Simulation summary

BLYP gives Ba2ScC4 (No. 139) (remark: doubtful: it includes the strain energy of another functional's geometry) a ΔH_f of 0.93 eV/atom.